Computed values

LaRu4Ge6 in #121 by r2SCAN meta-GGA => EFG Vzz (La) 14.1 ×10²¹ V/m², EFG asymmetry (La) 0.00, abs(CQ) for La 70.2 MHz, maximum lanthanum nuclear quadrupole resonance (NQR) frequency 15.0 MHz, EFG Vzz (Ru) 5.16 ×10²¹ V/m², EFG asymmetry (Ru) 0.87
Sr9Ge3N2 in P-3m1 by r2SCAN meta-GGA => EFG Vzz (N) 0.13 ×10²¹ V/m², EFG asymmetry (N) 0.00, abs(CQ) for N 0.064 MHz, maximum nitrogen nuclear quadrupole resonance (NQR) frequency 0.048 MHz